First-principles data

Calculations on the (101) surface of MgHgZnP2 [I41/acd] with r2SCAN (remark: may be polar) yield a specific surface energy of 0.62 J/m².
Calculations on rhombohedral lanthanum molybdenum oxide La$_{7}$Mo$_{7}$O$_{30}$(10$\bar{1}$0) surface [R$\bar{3}$] with r2SCAN+U yield a specific surface energy of 0.53 J/m².
With r2SCAN+rVV10, we obtain for orthorhombic ZnIn$_{2}$GeN$_{4}$(100) surface [Pmn2$_{1}$] a specific surface energy of 1.82 J/m².
With r2SCAN, we obtain for CoSn-type FeSn(10$\bar{1}$0) surface a specific surface energy of 1.02 J/m².
Calculations on tetragonal thallium gold sulfide TlAuS$_{2}$(101) surface [I$\bar{4}$2d] with r2SCAN+rVV10 (remark: perhaps lowered by a distortion) yield a specific surface energy of 0.29 J/m².
Calculations on the (101) surface of ZnB2Se4 [I-4] with PBEsol (remark: may be polar) yield a specific surface energy of 0.53 J/m².
Calculations on tetragonal ordered Ge$_{0.2}$Si$_{0.8}$C(110) surface [I$\bar{4}$] with r2SCAN (remark: may be polar) yield a specific surface energy of 3.42 J/m².
With r2SCAN, we obtain for the (120) surface of orthorhombic CaVO3 [Pnma] a specific surface energy of 0.96 J/m².